Simulation summary

| Crystal | Case | Theory | Remark | In 1s binding energy shift in the initial-state approximation, relative to the In mean in the pristine film [eV] | In 1s binding energy shift in the initial-state approximation, relative to the same atom without the defect [eV] |
|---|---|---|---|---|---|
| amorphous InGaZnO₄ quenched at 3 K/ps | In atom (bonded to 5 O; to 6 O without the defect; 1.96 Å from the defect) at an O vacancy holding one H (charge -1; as H on metal; the missing O was bonded to 3 In; nearest metals In at 1.9 Å, In at 1.9 Å, In at 2.0 Å, Zn at 2.9 Å and Ga at 3.5 Å) | r²SCAN | not checked against measurements; a learned potential made the glass; metals trap two of the electrons, and in HSE06 such forms are almost never as stable as charge +1; includes a lasting rearrangement of the glass; without the cell's charged background, about 0.2 eV higher per unit of positive charge; with the core hole its sign may differ | 0.00 | 0.62 |
| amorphous In2O3 | In atom (bonded to 6 O; 3.11 Å from the defect) at interstitial H (charge -1; as H on metal; nearest metals In at 1.9 Å, In at 2.0 Å, In at 2.8 Å, In at 2.8 Å and In at 3.1 Å) | r²SCAN | not checked against measurements; a learned potential made the glass; usually not the lowest form at this charge; includes a lasting rearrangement of the glass; without the cell's charged background, about 0.2 eV higher per unit of positive charge; with the core hole its sign may differ | 0.04 | 0.20 |
| amorphous indium gallium zinc oxide with an atomic ratio of In:Ga:Zn = 3:1:2 | In atom (bonded to 6 O; 3.53 Å from the defect) at interstitial H (charge -1; as H on metal; nearest metals Zn at 1.7 Å, In at 1.9 Å, In at 2.8 Å, Zn at 3.0 Å and Zn at 3.2 Å) | r²SCAN | not checked against measurements; a learned potential made the glass; usually not the lowest form at this charge; includes a lasting rearrangement of the glass; without the cell's charged background, about 0.2 eV higher per unit of positive charge; with the core hole its sign may differ | 0.08 | 0.00 |
| amorphous indium gallium zinc oxide with an atomic ratio of In:Ga:Zn = 1:1:4 | In atom (bonded to 5 O; 3.45 Å from the defect) at interstitial H (charge +1; as a hydroxyl; nearest metals Zn at 2.5 Å, Zn at 2.5 Å, Zn at 2.6 Å, Zn at 2.7 Å and Ga at 3.2 Å) | r²SCAN | not checked against measurements; a learned potential made the glass; without the cell's charged background, about 0.2 eV higher per unit of positive charge; with the core hole its sign may differ | 0.15 | 0.16 |
| amorphous In-Ga-Zn oxide (In:Ga:Zn = 3:1:1) | In atom (bonded to 5 O; 3.66 Å from the defect) at an O vacancy holding one H (charge +1; as H on metal; the missing O was bonded to 2 In and 1 Zn; nearest metals In at 1.9 Å, In at 2.2 Å, Zn at 3.0 Å, Ga at 3.2 Å and In at 3.7 Å) | r²SCAN | not checked against measurements; a learned potential made the glass; includes a lasting rearrangement of the glass; without the cell's charged background, about 0.2 eV higher per unit of positive charge; with the core hole its sign may differ | 0.43 | 0.15 |
| amorphous indium gallium zinc oxide with an atomic ratio of In:Ga:Zn = 4:2:3 | In atom (with a share of the trapped electrons; neighbours O at 2.16, 2.18, 2.24, 2.25 and 2.28 Å; nearest metal In at 2.80 Å; 4.8 Å from the defect) at interstitial H (charge -1; as a hydroxyl; nearest metals In at 2.6 Å, In at 2.7 Å, In at 2.8 Å, In at 2.8 Å and Zn at 3.1 Å) | r²SCAN | not checked against measurements; a learned potential made the glass; it may ionize in a larger cell; metals trap two of the electrons, and in HSE06 such forms are almost never as stable as charge +1; includes a lasting rearrangement of the glass; without the cell's charged background, about 0.2 eV higher per unit of positive charge; with the core hole its sign may differ | 0.15 | 0.06 |
| indium gallium oxide (amorphous, 1 In per 1 Ga) | In atom (neighbours O at 2.13, 2.22, 2.30, 2.36, 2.36 and 2.54 Å; H at 1.95 Å; nearest metal Ga at 3.19 Å; 1.95 Å from the defect) at an O vacancy holding two H (charge 0; as two H on metals; the missing O was bonded to 1 In and 2 Ga; nearest metals Ga at 1.9 Å, Ga at 2.0 Å, In at 2.2 Å, In at 3.2 Å and Ga at 3.2 Å) | r²SCAN | not checked against measurements; a learned potential made the glass; with the core hole its sign may differ | 0.54 | 0.32 |